DFT results

formula; symmetry; system; theory; result
digallium tritelluride (Ga₂Te₃); Cc; (010) surface plane; band alignment in G0W0 (on r2SCAN's bands); "G0W0 ionization potential of the most stable surface 5.70 eV; one-shot GW electron affinity at the most stable facet 4.11 eV"
Ba₂O₁₀RbTa₃; P4/mmm; (001) surface plane; band alignment in G0W0 (on r2SCAN's bands); "G0W0 ionization potential of the most stable surface 6.34 eV; electron affinity χ at the G_0W_0 level 2.41 eV"